Simulation summary

compound, system, theory, reverse activation barrier from the separately adsorbed products [eV], energy of the transition state relative to the gas-phase reactant [eV]
SiH3Cl* → SiH2Cl* + H* on Si-terminated C54-TiSi2(111) (8.8 preadsorbed Si/nm²), slab cell with a surface area of 1.36 nm², RPBE//rev-vdW-DF2, 1.58, 1.26